Relaxed structures from a DFT study of these cases:
- interstitial N in Pd2Al3 (P-3m1)
- interstitial N next to a vacancy of Al in Pd2Al3 (P-3m1)
- off-center N on Pd's site in Pd2Al3 (P-3m1)
- N at a vacancy of Pd near Pd on Al's site in Pd2Al3 (P-3m1)

They can include metastable forms and reference structures, such as a clean host or a free molecule. Learned potentials proposed many of the starting structures, and made any amorphous part.

A periodic cell (Al108NPd72), relaxed in r2SCAN:
181
Lattice="0 0 -15.4877 12.6541 7.3058 -5.1626 0 -14.6116 -5.1626" pbc="T T T"
Al 8.448 -9.731 -23.98
Al 10.573 -6.072 -24.001
Al 12.648 -2.409 -23.972
Al 10.542 -8.502 -22.479
Al 12.65 -4.873 -22.419
Pd 4.219 -9.741 -21.461
Pd 8.438 -9.737 -21.458
Pd 6.332 -6.089 -21.458
Pd 10.546 -6.088 -21.456
Pd 8.443 -2.445 -21.456
Pd 10.545 1.222 -21.461
Pd 2.054 -13.407 -21.449
Al 12.651 0.015 -20.662
Al 2.131 -10.946 -20.626
Al 8.438 -7.305 -20.646
Al 6.33 -3.654 -20.646
Al 10.549 -3.648 -20.633
Al 10.541 3.654 -20.602
Pd 6.323 -8.526 -19.838
Pd 8.439 -4.87 -19.826
Pd 10.542 -1.204 -19.833
Pd 12.648 2.459 -19.843
Pd 0.123 -12.105 -19.684
Al 4.215 -9.743 -18.822
Al 2.094 -6.078 -18.819
Al 6.33 -6.086 -18.826
Al 10.546 -6.088 -18.815
Al 4.219 -2.43 -18.825
Al 8.439 -2.438 -18.815
Al 12.651 -2.423 -18.825
Al 6.322 1.215 -18.819
Al 10.544 1.226 -18.821
Al 2.11 -8.506 -17.314
Al 6.317 -8.529 -17.327
Al 4.202 -4.855 -17.324
Al 8.445 -4.862 -17.306
Al 6.325 -1.223 -17.313
Al 10.546 -1.215 -17.316
Al 8.432 2.442 -17.315
Al 12.647 2.452 -17.316
Pd 0.004 -9.731 -16.283
Pd 4.218 -9.741 -16.303
Pd 2.095 -6.06 -16.299
Pd 6.316 -6.077 -16.309
Pd 10.561 -6.079 -16.284
Pd 4.223 -2.434 -16.309
Pd 8.439 -2.443 -16.289
Pd 6.33 1.211 -16.302
Pd 10.541 1.222 -16.302
Pd 12.65 4.882 -16.293
Al 8.426 -7.312 -15.639
Al 2.115 -10.955 -15.47
Al 4.198 -7.296 -15.509
Al 6.334 -3.655 -15.468
Al 2.074 -3.606 -15.51
Al 10.558 -3.645 -15.475
Al 4.202 0.003 -15.489
Al 8.432 0.002 -15.484
Al 6.327 3.651 -15.494
Al 10.545 3.656 -15.484
Pd 0.005 -12.174 -14.664
Pd 2.105 -8.512 -14.68
Pd 6.32 -8.528 -14.69
Pd 4.187 -4.841 -14.687
Pd 2.096 -1.198 -14.667
Pd 6.321 -1.22 -14.674
Pd 10.545 -1.208 -14.681
Pd 4.232 2.429 -14.674
Pd 8.433 2.438 -14.679
Pd 10.547 6.09 -14.663
Pd 10.527 -8.486 -14.634
Pd 8.459 -4.905 -14.634
Al 4.2 -9.751 -13.669
Al 2.102 -6.068 -13.661
Al 6.195 -6.077 -13.699
Al 0.003 -2.413 -13.658
Al 4.19 -2.407 -13.663
Al 8.454 -2.427 -13.665
Al 6.328 1.2 -13.656
Al 10.55 1.216 -13.663
Al 8.439 4.872 -13.663
Al 10.62 -6.045 -13.595
Al 2.128 1.199 -13.647
Pd 8.377 -7.34 -12.968
Al 0.02 -12.165 -12.175
Al 2.109 -8.505 -12.159
Al 4.234 2.427 -12.151
Al 8.441 2.414 -12.162
Al 12.649 2.436 -12.15
Al 6.229 -8.58 -12.138
Al 4.217 -4.857 -12.149
Al 8.234 -4.806 -12.149
Al 6.366 -1.26 -12.145
Al 2.103 -1.212 -12.15
Al 10.564 -1.232 -12.147
Al 10.557 6.091 -12.143
N 11.278 -5.665 -11.893
Pd 0.006 -9.715 -11.154
Pd 4.207 -9.748 -11.136
Pd 8.408 -9.727 -11.144
Pd 2.107 -6.079 -11.136
Pd 6.325 -6.12 -11.144
Pd 8.539 -2.521 -11.141
Pd 12.615 -2.476 -11.124
Pd 4.222 -2.438 -11.136
Pd 2.12 1.216 -11.121
Pd 6.345 1.192 -11.136
Pd 10.549 1.222 -11.146
Pd 8.44 4.855 -11.146
Pd 12.649 4.877 -11.126
Al 12.197 -6.921 -10.691
Al 10.65 -4.241 -10.691
Al 2.122 -10.951 -10.344
Al 0.001 -7.293 -10.334
Al 4.214 -7.308 -10.312
Al 8.529 -7.252 -10.264
Al 6.326 -3.657 -10.277
Al 2.109 -3.647 -10.339
Al 8.459 -0.054 -10.347
Al 0.006 0.001 -10.308
Al 4.229 -0.01 -10.336
Al 12.649 -0.015 -10.327
Al 6.325 3.631 -10.346
Al 10.547 3.66 -10.305
Pd 0.049 -12.148 -9.6
Pd 2.112 -8.518 -9.512
Pd 6.339 -8.517 -9.507
Pd 0.004 -4.862 -9.512
Pd 4.213 -4.873 -9.508
Pd 8.445 -4.865 -9.514
Pd 2.119 -1.227 -9.508
Pd 6.345 -1.235 -9.518
Pd 10.555 -1.239 -9.505
Pd 4.226 2.426 -9.518
Pd 8.446 2.394 -9.524
Pd 12.649 2.431 -9.511
Al 0.002 -9.697 -8.517
Al 4.215 -9.743 -8.49
Al 2.104 -6.091 -8.494
Al 6.342 -6.083 -8.492
Al -0.001 -2.432 -8.49
Al 4.225 -2.441 -8.496
Al 8.457 -2.444 -8.496
Al 2.118 1.209 -8.499
Al 6.341 1.201 -8.498
Al 10.555 1.179 -8.5
Al 8.38 4.75 -8.536
Al 0.231 -12.043 -7.102
Al 2.089 -8.532 -6.98
Al 6.334 -8.52 -6.989
Al 4.222 -4.877 -6.99
Al 8.453 -4.884 -6.991
Al 2.112 -1.218 -6.99
Al 6.338 -1.232 -6.991
Al 10.547 -1.226 -6.987
Al 4.234 2.426 -6.996
Al 8.447 2.427 -6.987
Al 12.637 2.49 -6.983
Al 10.5 5.881 -6.986
Pd 2.105 -6.082 -5.977
Pd 4.219 -2.441 -5.977
Pd 2.135 1.21 -5.992
Pd 6.334 1.212 -5.973
Pd 12.631 5.003 -5.978
Al 4.216 -7.305 -5.169
Al 2.108 -3.657 -5.159
Al 0.013 0.008 -5.15
Al 4.229 -0.006 -5.172
Al 8.441 -0.003 -5.177
Al 6.323 3.65 -5.15
Pd 4.219 -4.875 -4.354
Pd 2.117 -1.223 -4.356
Pd 10.554 6.093 -4.351
Pd 2.111 -8.508 -4.349
Pd 6.336 -1.218 -4.349
Pd 4.224 2.435 -4.349
Pd 8.431 2.432 -4.345
Al 2.148 1.198 -3.355
Al 0.016 -2.424 -3.34
Al 2.106 -1.194 -1.822
Al 4.2 2.422 -1.818

A periodic cell (Al108NPd72), relaxed in r2SCAN:
181
Lattice="0 0 -15.4877 12.6541 7.3058 -5.1626 0 -14.6116 -5.1626" pbc="T T T"
Pd 10.555 -8.46 -24.934
Al 8.424 -9.738 -23.982
Al 10.503 -5.983 -24.009
Al 12.371 -4.856 -22.45
N 10.43 -5.051 -22.396
Pd 4.226 -9.734 -21.462
Pd 8.442 -9.701 -21.458
Pd 6.41 -6.087 -21.475
Pd 12.63 -2.468 -21.451
Pd 10.545 1.222 -21.465
Pd 12.645 4.862 -21.466
Pd 8.419 -2.424 -21.441
Al 10.496 -3.905 -20.839
Al 6.344 -10.944 -20.663
Al 12.64 -0.028 -20.66
Al 12.569 -7.253 -20.565
Al 8.439 0.001 -20.643
Al 10.543 3.668 -20.626
Al 8.472 -7.27 -20.491
Pd 10.537 -1.263 -19.85
Pd 4.235 -12.162 -19.845
Pd 6.329 -8.523 -19.829
Pd 10.535 -8.521 -19.842
Pd 8.372 -4.842 -19.786
Pd 12.649 2.408 -19.845
Al 10.539 -6.057 -18.886
Al 2.189 -13.338 -18.849
Al 0.016 -9.756 -18.817
Al 4.218 -9.731 -18.818
Al 2.115 -6.094 -18.825
Al 6.295 -6.091 -18.81
Al 4.221 -2.431 -18.824
Al 8.432 -2.434 -18.816
Al 12.65 -2.433 -18.818
Al 6.335 1.226 -18.82
Al 10.54 1.18 -18.828
Al 4.206 -12.179 -17.312
Al 2.091 -8.533 -17.315
Al 6.33 -8.522 -17.311
Al 10.544 -8.501 -17.318
Al 4.205 -4.872 -17.314
Al 8.443 -4.88 -17.3
Al 12.64 -4.881 -17.307
Al 6.325 -1.209 -17.313
Al 10.542 -1.231 -17.322
Al 12.647 2.431 -17.309
Al 8.448 2.453 -17.313
Al 10.536 5.967 -17.272
Pd 2.04 -13.41 -16.321
Pd 4.215 -9.743 -16.297
Pd 2.101 -6.094 -16.303
Pd 6.319 -6.09 -16.291
Pd 10.543 -6.089 -16.312
Pd 4.215 -2.439 -16.303
Pd 8.433 -2.435 -16.295
Pd 12.653 -2.438 -16.295
Pd 2.134 1.223 -16.322
Pd 6.336 1.229 -16.297
Pd 10.547 1.211 -16.301
Al 2.101 -10.961 -15.51
Al 6.321 -10.959 -15.498
Al 4.211 -7.312 -15.491
Al 8.433 -7.306 -15.488
Al 12.65 -7.305 -15.489
Al 2.11 -3.665 -15.495
Al 6.324 -3.654 -15.478
Al 10.542 -3.653 -15.483
Al 4.23 0.001 -15.493
Al 8.439 0.001 -15.495
Al 10.552 3.642 -15.461
Pd 4.2 -12.179 -14.682
Pd 2.101 -8.525 -14.678
Pd 6.323 -8.532 -14.669
Pd 10.543 -8.522 -14.667
Pd 4.216 -4.877 -14.677
Pd 8.433 -4.869 -14.676
Pd 12.652 -4.87 -14.675
Pd 2.111 -1.219 -14.69
Pd 6.331 -1.217 -14.68
Pd 10.547 -1.213 -14.672
Pd 8.442 2.436 -14.672
Pd 0.023 -12.146 -14.646
Al 2.106 -13.394 -13.659
Al 4.208 -9.74 -13.66
Al 2.103 -6.098 -13.658
Al 6.323 -6.096 -13.66
Al 10.543 -6.086 -13.67
Al 0.029 -2.544 -13.685
Al 4.23 -2.442 -13.667
Al 8.44 -2.43 -13.661
Al 12.652 -2.435 -13.658
Al 6.329 1.225 -13.657
Al 10.546 1.217 -13.656
Al 12.644 4.869 -13.653
Al 8.439 -9.736 -13.649
Al 8.431 4.852 -13.644
Pd 0.058 -0.029 -12.978
Al 2.11 -8.527 -12.152
Al 6.323 -8.521 -12.151
Al 4.209 -4.876 -12.155
Al 8.416 -4.862 -12.169
Al 6.327 -1.206 -12.156
Al 10.543 -1.215 -12.151
Al 10.536 -8.514 -12.142
Al 2.194 -1.264 -12.138
Al 8.437 2.431 -12.145
Pd 2.108 -13.393 -11.135
Pd 4.221 -9.744 -11.139
Pd 8.449 -9.727 -11.121
Pd 2.105 -6.09 -11.131
Pd 6.311 -6.09 -11.145
Pd 10.535 -6.068 -11.145
Pd 0.008 -2.41 -11.138
Pd 4.223 -2.435 -11.137
Pd 8.432 -2.424 -11.141
Pd 6.32 1.223 -11.135
Pd 10.547 1.214 -11.134
Pd 8.437 4.872 -11.127
Pd 12.649 4.872 -11.134
Al 10.544 -3.639 -10.351
Al 2.11 -10.956 -10.318
Al -0.001 -7.311 -10.336
Al 4.215 -7.305 -10.323
Al 8.427 -7.295 -10.324
Al 2.108 -3.653 -10.319
Al 6.318 -3.643 -10.338
Al 4.189 0.012 -10.338
Al 8.434 0.005 -10.319
Al 10.543 3.651 -10.32
Pd 8.396 -4.862 -9.555
Pd 4.219 -12.174 -9.518
Pd 2.106 -8.522 -9.511
Pd 6.328 -8.52 -9.514
Pd 0.004 -4.88 -9.505
Pd 4.222 -4.864 -9.511
Pd 2.094 -1.217 -9.504
Pd 6.313 -1.208 -9.518
Pd 10.547 -1.225 -9.507
Pd 8.429 2.441 -9.508
Al 4.223 -9.733 -8.496
Al 2.122 -6.082 -8.492
Al 6.35 -6.079 -8.495
Al 4.215 -2.432 -8.492
Al 8.411 -2.411 -8.5
Al 6.318 1.219 -8.499
Al 10.541 1.213 -8.496
Al 12.649 4.874 -8.499
Al 0.007 -12.167 -7.001
Al 4.236 -12.163 -7
Al 2.118 -8.522 -6.99
Al 6.331 -8.509 -6.989
Al 0.003 -4.871 -6.987
Al 4.249 -4.882 -6.989
Al 8.531 -4.793 -7.002
Al 2.1 -1.213 -6.989
Al 6.326 -1.212 -6.989
Al 10.539 -1.227 -6.987
Al 4.213 2.434 -6.994
Al 8.441 2.44 -6.987
Al 12.65 2.422 -6.998
Pd 0.002 -9.74 -5.971
Pd 2.116 -6.091 -5.976
Pd 4.214 -2.433 -5.974
Pd 6.328 1.228 -5.979
Al 2.12 -10.949 -5.173
Al 4.247 -7.293 -5.184
Al 2.111 -3.656 -5.174
Al 6.316 -3.639 -5.166
Al 4.217 0.003 -5.166
Al 6.331 3.655 -5.156
Al 0.003 -7.304 -5.145
Pd 0.032 -12.202 -4.366
Pd 2.114 -8.518 -4.355
Pd 0.004 -4.867 -4.354
Pd 4.226 -4.872 -4.355
Pd 2.108 -1.222 -4.352
Pd 8.44 2.435 -4.351
Pd 6.317 -1.199 -4.343
Al 2.111 1.217 -3.345
Al 2.121 -1.223 -1.84
Al 0.013 0 -0.156

A periodic cell (Al107NPd72), relaxed in r2SCAN:
180
Lattice="0 0 -15.4877 12.6541 7.3058 -5.1626 0 -14.6116 -5.1626" pbc="T T T"
Al 8.462 -9.723 -23.995
Al 12.651 -2.467 -23.995
Al 10.552 -6.092 -23.919
Pd 4.208 -9.758 -21.462
Pd 8.437 -9.738 -21.471
Pd 12.652 -2.438 -21.471
Pd 10.555 1.235 -21.462
Pd 6.309 -6.095 -21.44
Pd 10.534 -6.082 -21.437
Pd 8.433 -2.417 -21.44
Al 8.428 -7.304 -20.652
Al 10.54 -3.647 -20.652
Al 12.653 -7.305 -20.638
Al 6.319 -3.648 -20.637
Pd 6.321 -8.527 -19.838
Pd 8.422 -4.862 -19.825
Pd 10.545 -1.211 -19.838
Al 4.22 -9.756 -18.821
Al 2.108 -6.111 -18.826
Al 6.322 -6.09 -18.81
Al 10.541 -6.086 -18.836
Al 4.207 -2.429 -18.819
Al 8.435 -2.43 -18.81
Al 6.347 1.23 -18.826
Al 10.559 1.223 -18.821
Al 0.001 -12.189 -17.317
Al 2.108 -8.531 -17.321
Al 6.325 -8.528 -17.317
Al 4.217 -4.869 -17.314
Al 8.44 -4.873 -17.307
Al 6.325 -1.217 -17.314
Al 10.548 -1.213 -17.317
Al 8.442 2.44 -17.321
Al 10.556 6.094 -17.317
Pd 2.107 -13.393 -16.309
Pd 4.218 -9.739 -16.298
Pd 2.114 -6.094 -16.305
Pd 6.339 -6.084 -16.289
Pd 10.565 -6.1 -16.34
Pd 0.042 -2.502 -16.304
Pd 4.23 -2.442 -16.306
Pd 8.438 -2.448 -16.289
Pd 2.188 1.215 -16.304
Pd 6.334 1.216 -16.305
Pd 10.543 1.216 -16.298
Pd 12.652 4.872 -16.309
Al 2.111 -10.959 -15.49
Al 0.002 -7.308 -15.493
Al 4.223 -7.303 -15.489
Al 8.443 -7.324 -15.508
Al 2.122 -3.652 -15.469
Al 6.328 -3.654 -15.479
Al 10.564 -3.65 -15.508
Al 4.224 -0.012 -15.469
Al 8.436 -0.006 -15.489
Al 6.33 3.652 -15.493
Al 10.547 3.652 -15.49
Pd 0.003 -12.173 -14.686
Pd 2.112 -8.526 -14.681
Pd 6.335 -8.524 -14.68
Pd 0.011 -4.895 -14.665
Pd 4.218 -4.87 -14.674
Pd 2.098 -1.211 -14.682
Pd 6.326 -1.218 -14.674
Pd 10.55 -1.225 -14.68
Pd 4.244 2.438 -14.665
Pd 8.439 2.434 -14.681
Pd 10.543 6.084 -14.686
Pd 8.454 -4.881 -14.641
Al 10.518 -6.073 -13.831
Al 0.002 -9.735 -13.67
Al 4.228 -9.735 -13.661
Al 8.499 -9.691 -13.652
Al 2.11 -6.092 -13.658
Al 6.316 -6.097 -13.653
Al 12.642 -2.514 -13.652
Al 0.004 -2.385 -13.692
Al 4.187 -2.418 -13.669
Al 8.438 -2.421 -13.653
Al 2.068 1.189 -13.692
Al 6.331 1.219 -13.658
Al 10.545 1.206 -13.661
Al 8.432 4.865 -13.67
N 11.523 -6.653 -12.414
Al 0.016 -12.165 -12.179
Al 2.119 -8.518 -12.158
Al 6.344 -8.518 -12.156
Al 0.001 -4.856 -12.159
Al 4.217 -4.863 -12.152
Al 2.1 -1.212 -12.167
Al 6.32 -1.22 -12.152
Al 10.549 -1.234 -12.156
Al 4.206 2.427 -12.159
Al 8.436 2.424 -12.158
Al 10.543 6.069 -12.179
Al 8.346 -4.819 -12.118
Pd 0.008 -9.721 -11.158
Pd 8.465 -9.695 -11.153
Pd 12.629 -2.483 -11.153
Pd 8.422 4.853 -11.158
Pd 4.236 -9.736 -11.143
Pd 2.109 -6.088 -11.133
Pd 6.309 -6.084 -11.127
Pd 4.211 -2.431 -11.139
Pd 8.423 -2.422 -11.127
Pd 6.327 1.218 -11.133
Pd 10.55 1.2 -11.143
Pd 10.325 -5.961 -10.882
Al 2.134 -10.954 -10.351
Al 10.554 3.629 -10.351
Al 6.364 -10.933 -10.346
Al 0.001 -7.309 -10.323
Al 4.21 -7.309 -10.321
Al 2.1 -3.649 -10.332
Al 6.3 -3.637 -10.291
Al 4.211 0.006 -10.332
Al 8.435 0.009 -10.321
Al 12.65 -0.045 -10.346
Al 6.33 3.654 -10.323
Al 8.394 -7.303 -10.224
Al 10.522 -3.618 -10.224
Pd 0.047 -12.148 -9.581
Pd 10.544 6.033 -9.581
Pd 2.105 -8.539 -9.516
Pd 6.317 -8.519 -9.502
Pd 0 -4.875 -9.517
Pd 4.193 -4.868 -9.505
Pd 2.107 -1.217 -9.522
Pd 6.313 -1.197 -9.505
Pd 10.536 -1.211 -9.502
Pd 4.222 2.438 -9.517
Pd 8.448 2.447 -9.516
Pd 8.349 -4.82 -9.437
Al 4.217 -9.747 -8.496
Al 2.104 -6.111 -8.494
Al 6.292 -6.071 -8.472
Al 0.003 -2.44 -8.508
Al 4.214 -2.433 -8.495
Al 8.404 -2.414 -8.472
Al 2.114 1.217 -8.508
Al 6.344 1.233 -8.494
Al 10.55 1.221 -8.496
Al 0.046 -12.516 -6.999
Al 2.082 -8.559 -6.996
Al 6.322 -8.527 -6.987
Al 0.003 -4.885 -6.998
Al 4.202 -4.875 -6.982
Al 8.411 -4.856 -6.957
Al 2.117 -1.222 -7.001
Al 6.323 -1.202 -6.982
Al 10.545 -1.211 -6.987
Al 4.232 2.44 -6.998
Al 8.454 2.476 -6.996
Al 10.862 6.218 -6.999
Pd 2.103 -6.114 -5.975
Pd 0.014 -2.451 -5.989
Pd 4.219 -2.436 -5.972
Pd 2.129 1.214 -5.989
Pd 6.346 1.236 -5.975
Al 2.093 -11.001 -5.167
Al 4.203 -7.325 -5.163
Al 2.113 -3.667 -5.169
Al 0.023 -0.013 -5.223
Al 4.232 0.004 -5.169
Al 8.445 0.023 -5.163
Al 10.574 3.688 -5.167
Pd 2.097 -8.56 -4.354
Pd 0.008 -4.897 -4.365
Pd 2.115 -1.221 -4.358
Pd 4.245 2.442 -4.365
Pd 8.462 2.464 -4.354
Pd -0.001 -12.195 -4.348
Pd 4.21 -4.881 -4.347
Pd 6.332 -1.205 -4.347
Pd 10.561 6.098 -4.348
Al 0.035 -2.485 -3.355
Al 2.17 1.212 -3.355
Al 0.013 -4.878 -1.831
Al 2.057 -1.187 -1.81
Al 4.231 2.428 -1.831

A periodic cell (Al107NPd72), relaxed in r2SCAN:
180
Lattice="0 0 -15.4877 12.6541 7.3058 -5.1626 0 -14.6116 -5.1626" pbc="T T T"
Al 10.642 -6.024 -23.945
Al 10.494 -8.529 -22.496
Pd 4.208 -9.757 -21.451
Pd 8.416 -9.75 -21.465
Pd 6.318 -6.094 -21.466
Pd 8.446 -2.447 -21.461
Pd 10.543 1.2 -21.465
Pd 12.637 4.858 -21.479
Pd 10.458 -6.117 -21.444
Al 10.593 -3.695 -20.747
Al 8.446 -0.016 -20.652
Al 4.214 -7.313 -20.647
Al 8.425 -7.316 -20.623
Pd 12.64 2.41 -19.853
Pd 4.16 -12.201 -19.787
Pd 6.322 -8.531 -19.839
Pd 8.424 -4.865 -19.836
Pd 12.647 -4.909 -19.846
Pd 10.544 -1.241 -19.839
Al 1.914 -13.181 -18.82
Al 0.005 -9.877 -18.79
Al 4.211 -9.732 -18.813
Al 2.108 -6.099 -18.823
Al 6.331 -6.087 -18.825
Al 10.561 -6.086 -18.845
Al 4.223 -2.44 -18.834
Al 8.441 -2.448 -18.826
Al 6.322 1.212 -18.808
Al 10.539 1.199 -18.825
Al 12.604 4.812 -18.836
Al 8.425 4.863 -18.826
Al 4.285 -12.124 -17.286
Al 2.094 -8.542 -17.324
Al 6.334 -8.525 -17.318
Al 10.555 -8.515 -17.333
Al 4.218 -4.883 -17.323
Al 8.442 -4.873 -17.324
Al 6.33 -1.222 -17.318
Al 10.546 -1.225 -17.323
Al 8.427 2.429 -17.311
Al 12.644 2.423 -17.318
Pd 0.016 -9.704 -16.287
Pd 4.235 -9.717 -16.284
Pd 2.106 -6.105 -16.304
Pd 6.329 -6.089 -16.3
Pd 10.551 -6.086 -16.312
Pd 4.241 -2.457 -16.328
Pd 8.438 -2.434 -16.3
Pd 2.099 1.19 -16.291
Pd 6.308 1.214 -16.283
Pd 10.534 1.211 -16.303
Pd 12.626 4.83 -16.287
Al 0.049 -14.48 -16.107
Al 2.099 -10.923 -15.466
Al 6.348 -10.944 -15.461
Al 0.001 -7.329 -15.488
Al 4.222 -7.298 -15.484
Al 8.446 -7.3 -15.503
Al 2.103 -3.681 -15.511
Al 6.331 -3.656 -15.491
Al 10.546 -3.654 -15.491
Al 4.196 -0.019 -15.462
Al 8.428 0.002 -15.485
Al 12.652 -0.002 -15.495
Al 6.3 3.637 -15.464
Al 10.532 3.65 -15.476
Pd 2.107 -1.312 -14.759
Pd 2.127 -8.513 -14.66
Pd 6.347 -8.505 -14.669
Pd 10.547 -8.521 -14.686
Pd 4.218 -4.868 -14.679
Pd 8.437 -4.87 -14.68
Pd 6.324 -1.221 -14.68
Pd 10.542 -1.218 -14.683
Pd 8.43 2.437 -14.674
Pd 12.644 2.416 -14.67
Pd 10.572 6.093 -14.691
Pd 4.289 -12.128 -14.614
Al -0.001 -9.775 -13.675
Al 8.442 -9.736 -13.659
Al 2.106 -6.083 -13.658
Al 6.325 -6.081 -13.657
Al 10.541 -6.089 -13.668
Al 4.219 -2.435 -13.676
Al 8.433 -2.435 -13.662
Al 12.651 -2.428 -13.674
Al 6.323 1.214 -13.652
Al 10.541 1.216 -13.659
Al 8.461 4.883 -13.67
Al 2.088 -13.393 -13.618
Al 4.243 -9.725 -13.639
N 1.235 0.306 -12.401
Al 0 -12.178 -12.169
Al 2.108 -8.523 -12.152
Al 10.533 -8.523 -12.16
Al 4.214 -4.852 -12.156
Al 8.427 -4.87 -12.156
Al 12.642 -4.864 -12.193
Al 2.065 -1.368 -12.216
Al 6.327 -1.21 -12.155
Al 10.538 -1.207 -12.159
Al 8.435 2.44 -12.154
Al 6.332 -8.515 -12.145
Pd 4.205 -2.399 -11.151
Pd 12.643 -2.4 -11.167
Pd 2.115 -13.389 -11.125
Pd 0.002 -9.742 -11.148
Pd 4.219 -9.729 -11.117
Pd 2.107 -6.078 -11.137
Pd 6.316 -6.084 -11.134
Pd 10.517 -6.097 -11.15
Pd 8.427 -2.429 -11.145
Pd 6.343 1.22 -11.127
Pd 10.544 1.223 -11.135
Pd 8.446 4.874 -11.146
Pd 2.332 1.344 -10.925
Al 12.633 -7.315 -10.36
Al 2.111 -10.957 -10.327
Al 4.214 -7.293 -10.321
Al 8.434 -7.302 -10.296
Al 2.091 -3.638 -10.291
Al 6.314 -3.642 -10.336
Al 10.522 -3.642 -10.337
Al 8.445 0 -10.32
Al 10.554 3.658 -10.333
Al 4.265 -0.001 -10.206
Pd 12.611 -4.838 -9.671
Pd 0 -12.176 -9.528
Pd 2.11 -8.52 -9.514
Pd 6.322 -8.519 -9.508
Pd 4.206 -4.85 -9.518
Pd 8.426 -4.864 -9.523
Pd 2.08 -1.205 -9.516
Pd 6.346 -1.221 -9.504
Pd 10.548 -1.225 -9.518
Pd 8.456 2.443 -9.508
Al 4.214 -9.746 -8.484
Al 2.099 -6.086 -8.497
Al 6.324 -6.079 -8.499
Al 0.001 -2.412 -8.512
Al 4.205 -2.426 -8.504
Al 8.445 -2.442 -8.493
Al 6.354 1.238 -8.476
Al 10.548 1.202 -8.496
Al 12.651 4.868 -8.505
Al 2.101 -8.514 -6.993
Al 6.317 -8.526 -6.987
Al 0 -4.866 -6.994
Al 4.217 -4.87 -6.996
Al 8.438 -4.886 -7.003
Al 2.108 -1.213 -6.994
Al 6.335 -1.221 -6.988
Al 10.574 -1.242 -7.001
Al 4.234 2.445 -6.965
Al 8.446 2.432 -6.984
Al 12.651 2.428 -6.996
Pd 2.112 -6.084 -5.976
Pd 0.004 -2.433 -5.98
Pd 4.22 -2.436 -5.982
Pd 6.338 1.213 -5.956
Pd 8.432 4.868 -5.972
Al 2.084 -10.946 -5.199
Al 2.109 -3.652 -5.162
Al 6.331 -3.655 -5.17
Al 0.003 0.001 -5.157
Al 4.221 0 -5.167
Al 10.536 3.642 -5.169
Al 6.328 3.654 -5.155
Al -0.001 -7.311 -5.144
Pd 2.104 -8.527 -4.357
Pd 0.001 -4.874 -4.354
Pd 4.217 -4.873 -4.355
Pd 2.111 -1.217 -4.36
Pd 6.328 -1.219 -4.351
Pd 10.543 6.086 -4.357
Pd 4.222 2.436 -4.334
Pd 8.435 2.425 -4.344
Al 2.11 1.216 -3.332
Al 2.112 -1.234 -1.852
Al 4.207 2.421 -1.806
